First-principles data

compound & space group & theory & result \\
\hline
lanthanum nickel aluminum sulfide La$_{3}$NiAlS$_{7}$ & P6$_{3}$ & r2SCAN meta-GGA & hole eff. mass (ab plane) 4.1 m₀; effective mass of holes in the c direction 4.7 m₀ \\
AgCdAsO$_{4}$ & Fdd2 & r2SCAN meta-GGA & effective mass of holes in the b direction 2.1 m₀; hole effective mass along the a axis 5.8 m₀; effective mass of holes in the c direction 17 m₀ \\
C10H8Cl2Cu2N2 & P21/c & r²SCAN+rVV10 & hole effective mass along the a axis 6.0 m₀; effective mass of holes in the b direction 49 m₀ \\
yttrium nickel neptunium oxide YNiNpO$_{6}$ & P$\bar{3}$1c & r²SCAN+U & hole eff. mass (ab plane) 9.7 m₀ \\
As2I2SeTe & Pm, #6 & r²SCAN+rVV10 & effective mass of holes in the b direction 0.57 m₀; effective mass of holes at 16° to the bc-plane normal 0.77 m₀; m$_{h}$ at 16° to [001] 2.9 m₀ \\
Cs$_{4}$AsH & C2/c & r²SCAN+rVV10 & effective mass of holes at 12° to the bc-plane normal 2.3 m₀; effective mass of holes in the b direction 3.4 m₀; m$_{h}$ at 12° to [001] 7.5 m₀ \\
C12H13Cl3O & P21 & r²SCAN+rVV10 & effective hole mass 7° away from the [101] direction 24 m₀; effective mass of holes in the b direction 36 m₀; effective hole mass 12° away from the [10$\bar{1}$] direction 49 m₀ \\
NaBrF$_{4}$ (sodium tetrafluoridobromate(III)) & I4/mcm & r2SCAN meta-GGA & hole eff. mass (ab plane) 22 m₀; effective mass of holes in the c direction 16 m₀ \\
MgMn$_{2}$Sb$_{4}$O$_{12}$ & P1 & r²SCAN+U & effective hole mass 22° away from the [110] direction 5.9 m₀; effective hole mass 21° away from the [1$\bar{1}$$\bar{1}$] direction 6.6 m₀; effective hole mass 8° away from the [1$\bar{1}$1] direction 26 m₀ \\
C$_{12}$H$_{10}$Cl$_{2}$N$_{4}$Zn & C2/c & r²SCAN+rVV10 & hole effective mass along the a axis 2.6 m₀; effective mass of holes in the b direction 5.2 m₀ \\
Zn$_{2}$Te$_{3}$O$_{7}$(TeO$_{3}$) & Pnma & r2SCAN meta-GGA & hole effective mass along the a axis 1.6 m₀; effective mass of holes in the b direction 3.1 m₀; effective mass of holes in the c direction 28 m₀ \\
potassium copper niobium selenide K$_{2}$CuNbSe$_{4}$ & Fddd & r²SCAN+rVV10 & hole effective mass along the a axis 0.90 m₀; effective mass of holes in the b direction 2.5 m₀; effective mass of holes in the c direction 17 m₀ \\
U$_{2}$H$_{2}$BrCl$_{3}$ & P3m1 & r²SCAN+rVV10 & hole eff. mass (ab plane) 12 m₀ \\
anti-Ruddlesden-Popper Ca$_{4}$Sb$_{2}$O & - & r²SCAN+rVV10 & hole eff. mass (ab plane) 0.39 m₀; effective mass of holes in the c direction 0.66 m₀ \\
lithium promethium zirconium selenide Li$_{3}$Pm$_{3}$ZrSe$_{8}$ & R$\bar{3}$m & r²SCAN+rVV10 & hole eff. mass (ab plane) 2.1 m₀; effective mass of holes in the c direction 0.35 m₀ \\
C$_{8}$H$_{4}$F$_{4}$N$_{2}$O & P$\bar{1}$ & r²SCAN+rVV10 & hole effective mass along the a axis 3.2 m₀; effective hole mass 14° away from the [111] direction 8.7 m₀; effective hole mass 7° away from the [01$\bar{1}$] direction 27 m₀ \\
lithium samarium sulfide LiSmS$_{2}$ & R$\bar{3}$m & r2SCAN meta-GGA & hole eff. mass (ab plane) 2.3 m₀; effective mass of holes in the c direction 0.44 m₀ \\
K2In2Te3 & C2/m & r²SCAN+rVV10 & valence-band hole effective mass at an angle of 3° to the reciprocal axis c* 0.35 m₀; hole effective mass m$_{h}$* at 3° from [100] 2.2 m₀; effective mass of holes in the b direction 2.2 m₀ \\
Mg(OH)Cl (magnesium chloride hydroxide) & P6$_{3}$mc & r²SCAN+rVV10 & hole eff. mass (ab plane) 1.4 m₀; effective mass of holes in the c direction 19 m₀ \\
FeSb(PO$_{4}$)$_{2}$ & P2$_{1}$/m & r²SCAN+U+rVV10 & effective mass of holes in the b direction 0.86 m₀; hole effective mass along the a axis 2.4 m₀ \\
L-SbOF & Pnma & r²SCAN+rVV10 & effective mass of holes in the b direction 0.70 m₀; effective mass of holes in the c direction 0.86 m₀; hole effective mass along the a axis 5.7 m₀ \\
C$_{16}$H$_{19}$NO$_{2}$ & P2$_{1}$ & r²SCAN+rVV10 & effective mass of holes in the b direction 28 m₀ \\
UCe$_2$S$_5$ & Pnma & r2SCAN meta-GGA & effective mass of holes in the b direction 4.8 m₀; effective mass of holes in the c direction 16 m₀ \\
SnSeS & C2/m & r²SCAN+rVV10 & effective mass of holes in the b direction 0.24 m₀; hole effective mass along the a axis 2.1 m₀; m$_{h}$* (⊥ ab plane) 4.2 m₀ \\